Calculations on the Se knock-on in WSe2 (tungsten diselenide) (2H polytype, bonded to 3 W, 150-atom supercell at 0 K, r2SCAN+rVV10 lattice, recoil along [-1 0.24 0.76 0.03], 38° off a bond direction, passing 1.0 Å from the Se atom 3.1 Å ahead) with r2SCAN molecular dynamics (remark: not checked against measurements; from the kinematics of one head-on collision with a free atom) yield a threshold Xe ion energy for any lasting displacement damage of 27.7 eV and an electron beam energy threshold for any lasting displacement damage of 592 keV.
Calculations on the Sb knock-on in AlSb (aluminum antimonide) in F-43m, No. 216 (PKA coordinated by 4 Al, 144-atom supercell, 0 K, recoil direction [-0.2 -1 -0.57], 29° from the direction to a bonded neighbor, impact parameter 1.3 Å with the Al atom 2.3 Å ahead) with r2SCAN molecular dynamics (remark: not checked against measurements; from the kinematics of one head-on collision with a free atom) yield a threshold Xe ion energy for any lasting displacement damage of 16.4 eV and an electron beam energy threshold for any lasting displacement damage of 580 keV.